a-InGaZnO4, Zn atom (bonded to 4 O; 3.41 Å from the defect) at interstitial H (charge -1; as H on metal; nearest metals In at 1.8 Å, Zn at 2.0 Å, Ga at 2.9 Å, Ga at 3.0 Å and Ga at 3.2 Å) by HSE06 on r2SCAN geometries (remark: such values missed their lab check; a learned potential made the glass; usually not the lowest form at this charge; includes a lasting rearrangement of the glass) -> quadrupole coupling C_Q of ⁶⁷Zn -18.6 MHz